First-principles data

- bare TiSi2 (001) substrate (C54 phase), surface Ti atom (bonded to 8 Si, and to Cl of the adsorbate; 0.1 Å above the adsorbate-free surface's top heavy atom) beside reacted MoO2Cl2 (split into ClMoO2 (on Si and Ti) and Cl (on Ti)), at a coverage of 0.64/nm²: r2SCAN ΔSCF on r2SCAN+rVV10 geometries (remark: its lab check passed, but had no case like this; the thin slab distorts; the surface is metastable, as it has a lower form; its calibration, in a metal, may not carry over; other products may be lower) Ti 2p3/2 XPS peak position on a Fermi-referenced binding-energy scale calibrated with one measured line 454.30 eV
- bare TiN(111), ending in Ti: r2SCAN ΔSCF on r2SCAN+rVV10 geometries (remark: its lab check passed, but had no case like this; its calibration, in a metal, may not carry over) bulk Ti 2p3/2 binding energy (interior line, referenced to the Fermi level, calibrated to one measured line) 454.73 eV